{"formula": "Ta3NbS10", "sg": "P1", "xc": "HSE", "remark": "doubtful: it includes the strain energy of another functional's geometry", "enthalpy of mixing ΔH_mix from the C2/c end members Ta2S5 and Nb2S5 [meV per atom]": 0.782}
{"formula": "HfZrAsP", "sg": "R3m", "case": "point defect N_i^{×}, 28 atoms/cell", "xc": "r²SCAN", "largest displacement of a host atom [angstrom]": 0.319}
{"formula": "rock-salt SrS", "sg": "Fm-3m", "case": "(001) surface, 9.0 Å film", "xc": "DFT-LDA", "electron affinity χ [eV]": 2.37}
{"formula": "ScNiCu", "sg": "I4mm", "case": "point defect Mn_Cu, 1 out of 9", "xc": "GGA-PBEsol", "energy of substitution [eV]": 0.83}